DFT results

InGaN$_{2}$ [R3m, #160]; PBEsol+D3; volume 13 Å³ per atom
BaPbSn$_{2}$S$_{4}$ [C2/m, #12]; PET-OMat-S (machine-learned potential); volume 28 Å³ per atom
Pd$_{2}$InSb [Pmma, #51]; PET-OMat-S (machine-learned potential); volume 20 Å³ per atom
Y$_{2}$ScGaN$_{4}$ [R3m, #160]; r²SCAN; volume 12 Å³ per atom